First-principles data

* monoclinic hafnium dioxide (P2₁/c), La–Zr defect pair (La_{Hf}–Zr_{Hf}), charge +2, spin 3/2, about C1 symmetry, nucleus: La with 7 O at 2.34 to 2.42 Å, part of the defect, 4.31 Å from the atom with the most spin: PBEsol on HSE06 geometries net spin on the atom (in its Voronoi cell) 0.048 electrons
* hafnium zirconate (Pc), Y dopant on a Hf site (Y_{Hf}), polar orthorhombic phase, Hf and Zr in alternate (001) planes, charge +1, spin 1, about C1 symmetry, nucleus: Hf with 7 O at 2.01 to 2.20 Å, 2.2 Å from the atom with the most spin: DD-PBE0 on HSE06 geometries (remark: a lower, rearranged state exists; the defect's images may have set the spin's place) net spin on the atom (in its Voronoi cell) -0.022 electrons
* diamond (carbon), substitutional Re (Re_{C}), charge 0, spin 1/2, about D2d symmetry, nucleus: C with 4 C at 1.51 to 1.56 Å, 2.6 Å from the atom with the most spin, mean of 8 alike: r²SCAN on HSE06 geometries net spin on the atom (in its Voronoi cell) 0.009 electrons
* germanium, substitutional Fe (Fe_{Ge}), at the measured lattice, charge -2, spin 2, about D2d symmetry, nucleus: Ge with 4 Ge at 2.44 to 2.46 Å, 3.97 Å from the atom with the most spin, mean of 8 alike: DD-PBE0 on HSE06 geometries net spin on the atom (in its Voronoi cell) 0.023 electrons
* zinc-blende SiGe, Hg dopant on a Si site (Hg_{Si}), an ordered alloy, charge -1, spin 1/2, about Cs symmetry, nucleus: Ge with 3 Si at 2.36 to 2.39 Å and 1 Hg at 2.51 Å, 4.1 Å from the atom with the most spin, mean of 2 alike: r²SCAN on HSE06 geometries (remark: sensitive to the k-mesh) net spin on the atom (in its Voronoi cell) 0.036 electrons
* zinc-blende GaP (F-43m), O on P's site next to Te on P's site, charge +1, spin 1/2, about C1 symmetry, nucleus: P with 4 Ga at 2.32 to 2.37 Å, 2.37 Å from the atom with the most spin: DD-PBE0 on HSE06 geometries (remark: this charge is never the stable one) net spin on the atom (in its Voronoi cell) 0.054 electrons
* magnesium monoxide, Ti–vacancy defect pair (Ti_{Mg}–V_{O}), charge +1, spin 1/2, about C2v symmetry, nucleus: Ti with 5 O at 2.01 to 2.13 Å, part of the defect and with the most spin: DD-PBE0 on HSE06 geometries net spin on the atom (in its Voronoi cell) 0.928 electrons
* rutile SnO2 (P42/mnm), Bi on Sn's site, charge 0, spin 1/2, about D2h symmetry, nucleus: Sn with 6 O at 2.04 to 2.08 Å, 3.78 Å from the atom with the most spin, mean of 4 alike: DFT-HSE06 net spin on the atom (in its Voronoi cell) 0.003 electrons, net s spin on the atom (in its PAW sphere) 0.003 electrons, net p spin on the atom (in its PAW sphere) 0.001 electrons, net d spin on the atom (in its PAW sphere) 0.001 electrons, net f spin on the atom (in its PAW sphere) 0.001 electrons
* bixbyite In2O3 (Ia-3), Os on In's site, charge +2, spin 3/2, on the In site with 6 O at a mean 2.18 Å, about S6 symmetry, nucleus: Os with 6 O at 1.97 to 1.98 Å, part of the defect and with the most spin: DD-PBE0 on HSE06 geometries net spin on the atom (in its Voronoi cell) 2.120 electrons
* gallium monoarsenide, Si–vacancy defect pair (Si_{Ga}–V_{Ga}), charge -1, spin 1/2, about C1 symmetry, nucleus: Ga with 4 As at 2.46 to 2.49 Å, 5.87 Å from the atom with the most spin: DFT-HSE06 net spin on the atom (in its Voronoi cell) 0.026 electrons, net s spin on the atom (in its PAW sphere) 0.003 electrons, net p spin on the atom (in its PAW sphere) 0.018 electrons, net d spin on the atom (in its PAW sphere) 0.003 electrons
* low quartz (silicon(IV) oxide), B–Zr defect pair (B_{Si}–Zr_{Si}), charge 0, spin 1/2, about C1 symmetry, nucleus: Si with 4 O at 1.60 to 1.61 Å, 4.3 Å from the atom with the most spin: r²SCAN on HSE06 geometries net spin on the atom (in its Voronoi cell) 0.001 electrons
* 4H-carborundum (P6₃mc), S–Ti defect pair (S_{C}–Ti_{Si}), 4H polytype, charge +1, spin 1/2, on the quasi-cubic site of C and the quasi-cubic site of Si, about Cs symmetry, nucleus: Si with 4 C at 1.83 to 1.91 Å, 3.23 Å from the atom with the most spin, mean of 2 alike: r²SCAN on HSE06 geometries (remark: not fully relaxed) net spin on the atom (in its Voronoi cell) 0.007 electrons